CaInP (space group P3m1); PBEsol+D3(BJ); formation energy -0.7 eV/atom
Hf2Ti2CN3 (space group Pmm2); HSE (remark: doubtful: it includes the strain energy of another functional's geometry); formation energy -1.6 eV/atom
HfZrCuZn (space group P4mm); r2SCAN+SOC; formation energy -0.2 eV/atom
CsHg2 (space group Imma); HSE (remark: doubtful: it relaxed to a cell whose proportions differ from the given one's by over 8%); formation energy -0.3 eV/atom
AgCuCdSnSe4 (space group I-4); GGA-PBEsol; formation energy -0.3 eV/atom
Mo3TiC2Ge2 (space group P3m1); HSE; formation energy -0.3 eV/atom
LiZn2GaSe4 (space group I-42m); GGA-PBEsol; formation energy -0.8 eV/atom
SrNi2As2 (space group I4/mmm); GGA-PBEsol; formation energy -0.7 eV/atom
ordered MnIn0.5Ga0.5 (space group P4/mmm); rev-vdW-DF2; formation energy 0.1 eV/atom
SnPb3S3Se (space group Pmmm); GGA-PBEsol; formation energy -0.5 eV/atom
Ca3MgCuAg (space group I4/mmm); HSE; formation energy -0.1 eV/atom
BiTaSe4 (space group I41/a); HSE; formation energy -0.4 eV/atom
ordered Hf0.5Zr0.5GeAs (space group P4mm); HSE; formation energy -0.8 eV/atom
ordered Hg0.2Zn0.8S0.4Te0.6 (space group R3m); MS0 (remark: doubtful: it includes the strain energy of another functional's geometry); formation energy -0.5 eV/atom
VRh3 (space group P6_3/mmc); r2SCAN+SOC; formation energy -0.4 eV/atom
ZrTiPd (space group I4mm); GGA-PBEsol; formation energy -0.5 eV/atom